3C-GaP, Ga-site As, minimum-energy configuration at every charge state by r2SCAN (remark: the same atoms are lower as another defect; not checked against measurements) → relaxation volume for q = +2, EF at the VBM 5.0 Å³, relaxation volume (charge state +2, electron reservoir at the CBM) -1.1 Å³, dE_f/dε_∥ ((001) biaxial strain, tension positive, charge state +2, EF = E_VBM) -32 meV/%, strain derivative of the defect formation energy under uniaxial tension along [110], charge state +2, Fermi level at the VBM -16 meV/%
Ta2AlC [P6_3/mmc, #194], V_Ta–F complex, F adjacent to 3 Al and 1 Ta by r2SCAN (remark: rough, from a coarse k-mesh) → V_rel 1.8 Å³
CaF2 [Fm-3m, #225], H interstitial defect paired with Ca-site Y, minimum-energy configuration at every charge state by DD-r2SCAN (remark: not checked against measurements) → Ω_rel at q = 0 2.8 Å³, lower bound over defect orientations of the formation energy change per unit tensile biaxial strain in the (001) plane, defect charge 0 -38 meV/%, maximum dE_f/dε over defect orientations for biaxial tensile strain in the (001) plane, charge state 0 -17 meV/%, strain sensitivity of the defect formation energy under [110] uniaxial tensile stress, signed minimum over orientations (q = 0) -11 meV/%, strain derivative of the defect formation energy for uniaxial stress along [110] (tensile strain positive), charge state 0, maximum over defect orientations -5 meV/%
wurtzite ZnO [P63mc], Ag on Zn's site next to In on Zn's site, in its lowest form at each charge by HSE06 (remark: not checked against measurements) → Ω_rel at q = 0 14.9 Å³, strain derivative of the formation energy in charge state 0 under tensile biaxial strain in the (001) plane -160 meV/%, strain sensitivity of the defect formation energy under [100] uniaxial tensile stress, signed minimum over orientations (q = 0) -47 meV/%, strain derivative of the defect formation energy for uniaxial stress along [100] (tensile strain positive), charge state 0, maximum over defect orientations -44 meV/%
periclase (MgO), Mg-site Ti paired with Mg-site Na, minimum-energy configuration at every charge state by r2SCAN (remark: not checked against measurements) → relaxation volume for q = -1, EF at the VBM 8.8 Å³, relaxation volume (charge state -1, electron reservoir at the CBM) -1.0 Å³
rutile SnO2 [P4_2/mnm, #136], O vacancy paired with Sn-site Zn, minimum-energy configuration at every charge state by DD-r2SCAN (remark: not checked against measurements) → relaxation volume for q = +1, EF at the VBM 1.8 Å³, relaxation volume (charge state +1, electron reservoir at the CBM) 10.4 Å³
zincblende InP [F-43m, #216], H interstitial defect paired with P-site Se, minimum-energy configuration at every charge state by r2SCAN (remark: the pair may not be bound) → relaxation volume for q = +2, EF at the VBM 24.1 Å³, relaxation volume (charge state +2, electron reservoir at the CBM) 51.5 Å³, biaxial strain coefficient of the defect formation energy ((001) plane, tensile positive), lowest value over all orientations, charge state +2, Fermi energy at the valence-band edge -97 meV/%, (dE_f/dε_∥)_max over orientations, (001) biaxial strain, tension positive, q = +2, EF = E_VBM -86 meV/%, dE_f/dε for uniaxial stress ∥ [110] (ε > 0 in tension, q = +2, EF = E_VBM, min. over orientations) -59 meV/%, maximum strain derivative of the defect formation energy over orientations, uniaxial tension along [110], charge state +2, Fermi level at the VBM -37 meV/%
diamond-cubic Ge [Fd-3m, #227], substitutional As impurity paired with a substitutional As impurity, minimum-energy configuration at every charge state by DD-r2SCAN (remark: the pair may not be bound) → relaxation volume for q = +2, EF at the VBM 6.9 Å³, relaxation volume (charge state +2, electron reservoir at the CBM) 22.4 Å³, dE_f/dε_∥ ((001) biaxial strain, tension positive, charge state +2, EF = E_VBM) -41 meV/%, strain derivative of the defect formation energy under uniaxial tension along [110], charge state +2, Fermi level at the VBM -20 meV/%